DFT results

[r²SCAN on r²SCAN+rVV10 geometries] hydrogenated amorphous SiC with 42 atomic percent hydrogen (simulated as Si40C44H60), reaction Si-H + H2S → Si-SH + H2 of one molecule with one Si-H bond, at one 1.49 Å bond picked for a low product, with the attacked Si bonded to 1 H and 3 C, and the leaving H to 1 Si (remark: not checked against measurements; the glass is a bond-switching model): energy of the molecule beside the bond before it reacts (relative to the free gas and the empty glass) = 0.99 eV